Calculated properties

## Ga$_{2}$AlAs$_{3}$ (space group P3m1, trigonal), ε$_{biax}$ = +1.2% in the (0001) plane
DFT (PBEsol) results
remark: doubtful
longest distance from As to its first shell of neighbours: 2.474 Å

## In$_{5}$AlP$_{2}$As$_{4}$ (space group Pm, monoclinic), ε$_{biax}$ = -0.8% in the (001) plane
DFT (PBE) results
longest distance from As to its first shell of neighbours: 2.668 Å
strain normal to the (001) plane: 0.379 %

## InAl$_{3}$As$_{4}$ (space group P2/m, monoclinic), at a pressure of 5 GPa
DFT (r2SCAN) results
longest distance from As to its first shell of neighbours: 2.769 Å
change in volume: -5.127 %

## Ga$_{4}$AsSb$_{3}$ (space group Amm2, orthorhombic), uniaxial [010] strain of +1%
DFT (PBE) results
longest distance from As to its first shell of neighbours: 2.586 Å
mean transverse strain: -0.221 %

## Sn$_{4}$AsF$_{4}$Cl (space group Cm, monoclinic), at a pressure of 3 GPa
rev-vdW-DF2 results
longest distance from As to its first shell of neighbours: 2.761 Å
change in volume: -10.33 %

## NbMo$_{3}$As$_{4}$ (space group Pm, monoclinic), ε$_{biax}$ = +0.5% in the (001) plane
DFT (PBEsol) results
longest distance from As to its first shell of neighbours: 3.001 Å
strain normal to the (001) plane: -0.493 %

## Al$_{3}$PAsSb (space group Cm, monoclinic), ε$_{biax}$ = +1.5% in the (001) plane
DFT (PBEsol) results
longest distance from As to its first shell of neighbours: 2.493 Å
strain normal to the (001) plane: -1.266 %

## ZnSnPAs (space group I2$_{1}$2$_{1}$2$_{1}$, orthorhombic)
DFT (PBE) results
longest distance from As to its first shell of neighbours: 2.637 Å